Calculated properties

Within r²SCAN, Ba3CS (space group Pnma) is found to have an atomic volume of 32.3 Å³/atom.

Within r2SCAN+rVV10, Sc2Ge2Te5 (space group P21/m) is found to have an atomic volume of 29.3 Å³/atom.

Within r2SCAN+rVV10, AlFeCuAgTe4 (space group Pmm2, No. 25) is found to have an atomic volume of 28.0 Å³/atom.

Within r2SCAN+U, Be7Cu2O9 (space group P-4b2, No. 117) is found to have an atomic volume of 7.4 Å³/atom.

Within r²SCAN, Al4Zn3MgO10 (space group Pmc2_1, No. 26) (no spin) is found to have an atomic volume of 9.5 Å³/atom.

Within r²SCAN, Mo2VGe2 (space group P4/mbm, No. 127) is found to have an atomic volume of 15.1 Å³/atom.

Within r2SCAN+rVV10, SnPtO4 (space group Pmma, No. 51) (no spin) is found to have an atomic volume of 11.4 Å³/atom.

Within r2SCAN+U+rVV10, RuNiCl6 (space group R-3, No. 148) is found to have an atomic volume of 20.1 Å³/atom.

Within r²SCAN, CoBaTe3 (space group P2_1/m, No. 11) is found to have an atomic volume of 31.6 Å³/atom.

SnAl2As2 (space group Pmn2_1, No. 31) was studied in r2SCAN+rVV10, where its atomic volume equals 24.8 Å³/atom.

Zr5Sc2O10Se2S (space group R3m, No. 160) was studied in r2SCAN+rVV10, where its atomic volume equals 13.6 Å³/atom.

Within r²SCAN, AgCaSrF5 (space group P2_12_12_1, No. 19) is found to have an atomic volume of 14.2 Å³/atom.

Within r²SCAN, LuLa3O6 (space group R-3, No. 148) is found to have an atomic volume of 17.2 Å³/atom.

La2Ge2VN5 (space group P2_12_12_1, No. 19) was studied in r²SCAN, where its atomic volume equals 15.4 Å³/atom.

Si3BP5 (space group P-4, No. 81) was studied in r2SCAN+rVV10, where its atomic volume equals 17.0 Å³/atom.

Within r²SCAN, Co2RhSi (space group P-3m1) is found to have an atomic volume of 12.1 Å³/atom.

FeMn2LuSr2O9 (space group P2_1/c, No. 14) was studied in r2SCAN+U, where its atomic volume equals 11.1 Å³/atom.

La2SbO5 (space group P-1, No. 2) was studied in r2SCAN+rVV10, where its atomic volume equals 15.6 Å³/atom.

Within r²SCAN, CaZnSn2 (space group P3m1) is found to have an atomic volume of 26.6 Å³/atom.

CuY3Te5 (space group Cm, No. 8) was studied in r²SCAN, where its atomic volume equals 32.2 Å³/atom.

Within r2SCAN+rVV10, In3HgNaSb4 (space group P-43m, No. 215) is found to have an atomic volume of 32.3 Å³/atom.

ScSr3As3 (space group Pnma, No. 62) was studied in r²SCAN, where its atomic volume equals 29.9 Å³/atom.

Within r²SCAN, ZrMnGeN3 (space group Pm, No. 6) is found to have an atomic volume of 11.9 Å³/atom.

NbMn4P5 (space group Pmn21) (no spin) was studied in r²SCAN, where its atomic volume equals 12.3 Å³/atom.

In5Cu9 (space group P-6m2, No. 187) was studied in r²SCAN, where its atomic volume equals 15.8 Å³/atom.

Within r²SCAN, Zn16NiSc2 (space group R3m, No. 160) is found to have an atomic volume of 14.7 Å³/atom.

Fe2NbN2 (space group P-3) was studied in r2SCAN+rVV10, where its atomic volume equals 11.4 Å³/atom.

CaBi(PO4)Cl2 (space group P-1) was studied in r2SCAN+rVV10, where its atomic volume equals 18.0 Å³/atom.

Within r2SCAN+U, Fe2F5 (space group C2/c, No. 15) is found to have an atomic volume of 13.2 Å³/atom.

Within r²SCAN, TiBN2 (space group P21) is found to have an atomic volume of 10.0 Å³/atom.

Within r2SCAN+rVV10, MnSi2Bi (space group Cmcm, No. 63) is found to have an atomic volume of 17.9 Å³/atom.

Ga2ZnSrS5 (space group Cm, No. 8) was studied in r²SCAN, where its atomic volume equals 23.1 Å³/atom.